Computed values

PBE0-D3(BJ)/SMD//B3LYP-D4 predicts that Ge(OH)₃-SiH₃ Ge-Si bond oxidation by peracetic acid (PAA) with HF in water, cluster model of SiGe (3 extra explicit H2O, preassociated etchant at 1 mol/L, multistep oxidation) (remark: this method missed its lab check; the change with temperature is unreliable; ωB97M-V's barriers for Ge and SiGe are far above those from measured etch rates) has a log10 of the Eyring rate per bond in s⁻¹ (80 °C, 1 mol/L of preassociated etchant) of 1.8.
HSE06 at r²SCAN's lattice predicts that a P-on-In antisite paired with a P-on-In antisite (PIn–PIn) in zinc-blende InP [F4̄3m, #216] (charge 0, C1 symmetry, local vibrational mode: the 2nd highest of 15 found about its light atoms) (remark: further local modes may be missing) has a harmonic wavenumber (64-site cell, one k-point) of 413 cm-1.
r²SCAN gives Ca at the Mo(001)/TiN(001) coincidence interface (0.79 nm² of interface per solute atom, surface cell ratio 8:9, relative rotation 45°, residual TiN strain -0.7% / -0.7%) (remark: not checked against measurements; an idealized interface, with no sites tried inside the TiN) a free-surface segregation energy from a substitutional site in bulk Mo (negative if bound) (solute on the Mo fracture surface) of -4.68 eV.
r²SCAN+rVV10//rev-vdW-DF2 predicts that the CH₃OH* → CH₃O* + H* step on ruthenium(101̄5) carrying 2.4 preadsorbed N,N'-dimethylacetamidinate (Me-amd) ligands per nm² (1.69 nm² cell, Me-amd: N,N'-dimethylacetamidinate) (remark: the same calculation in rev-vdW-DF2 missed its lab check on clean surfaces' barriers; any barrier to entering the layer is left out) has an energy of the transition state relative to the gas-phase reactant of -0.18 eV.
HISS gives C-on-O substitutional defect near the amorphous HfO₂/amorphous InGaZnO₄ heterointerface (within non-crystalline InGaZnO₄, 6.7 Å from interface no. 1) (remark: one site in one model; shallow levels aren't counted; includes a wider rearrangement of the stack) a stable charge across the gap of amorphous InGaZnO4 of 6 e.
r²SCAN predicts that a Ga atom (bonded to 5 O; 4.00 Å from the defect) at an O vacancy (charge 0; the missing O was bonded to 1 In, 1 Ga and 1 Zn; nearest metals Zn at 2.1 Å, In at 2.3 Å, Ga at 2.5 Å, Ga at 2.6 Å and Zn at 3.2 Å) in a-In–Ga–Zn–O with cation ratio In:Ga:Zn = 3:2:1 (remark: not checked against measurements; a learned potential made the glass; with the core hole its sign may differ) has an initial-state Ga 1s binding-energy shift (relative to its element's mean in the defect-free film) of -0.03 eV and an initial-state Ga 1s binding-energy shift (relative to the same atom without the defect) of -0.04 eV.
r²SCAN+rVV10//rev-vdW-DF2 predicts that the reaction SiOCH3* → CH3O* + Si* on Si-terminated ZrSi2(021) (axes c < a < b) (remark: not checked against measurements) has a reaction energy (each species adsorbed separately) of -0.42 eV.
r²SCAN gives InSb (F-43m) with Cd on 6.25% of the In sites (9.0×10²⁰ cm⁻³) (periodic array of neutral dopants, at the undoped r2SCAN+rVV10 lattice, no spin-orbit coupling) (remark: the same calculation in HSE06 missed its lab check) a theoretical change in the band gap on doping (between the host-like band edges) of 0.026 eV.
r²SCAN gives an O vacancy near the interface of SiO2 on the polar faces of 4H-SiC (model 3) (5.2 Å into the amorphous SiO2 from interface 2, the C face, (000-1), of 4H-SiC against SiO2, at a site bonded to 2 Si) (remark: one site in one model; one charge is only metastable; the same calculation in HSE06 missed its lab check) a transition level above valence band of 4H-SiC (+1/0) of -0.29 eV.
G0W0@ωB97X-D3(BJ)//ωB97X-D3(BJ) predicts that gaseous TiPh(OMe)3 (name: trimethoxo(phenyl)titanium) (remark: not checked against measurements) has a binding energy of occupied level 13 (counted from the highest, with levels of like energy grouped) of 15.4 eV, a binding energy of occupied level 14 (counted from the highest, with levels of like energy grouped) of 15.4 eV, a binding energy of occupied level 15 (counted from the highest, with levels of like energy grouped) of 15.6 eV, a binding energy of occupied level 16 (counted from the highest, with levels of like energy grouped) of 16.7 eV, a binding energy of occupied level 17 (counted from the highest, with levels of like energy grouped) of 18.7 eV and a binding energy of occupied level 18 (counted from the highest, with levels of like energy grouped) of 19.1 eV.
r²SCAN+rVV10 gives a (111) BaTiO₃/CaTiO₃ perovskite SL (bilayer period of 3 + 1 cation planes, mechanically free, symmetry P1) (remark: not checked against measurements) a largest displacement of O from its ideal site of 0.12 Å.
RPBE gives P diffusion along the Σ3 (111)[1-10] symmetric tilt grain boundary in fcc Rh (remark: the same calculation in r2SCAN missed its lab check) an energy of the substitutional P above the most stable state of P there of 0.00 eV, an energy of the pair of substitutional P and a vacancy on Rh sites above the most stable state of P there of 1.09 eV and an energy of the P interstitial or interstitialcy above the most stable state of P there of 0.87 eV.